compound & symmetry & system & theory & frequency below which phonons contribute 50% of κ$_{L}$ in 100 nm grains [cm⁻¹] & frequency below which phonons contribute 90% of κ$_{L}$ in 100 nm grains [cm⁻¹] \\
\hline
NiInF$_{6}$ & P$\bar{1}$ & temperature: 600 K & r2SCAN+U & 59 & 172 \\
half-Heusler HfCoAs & - & temperature: 300 K & r2SCAN & 89 & 205 \\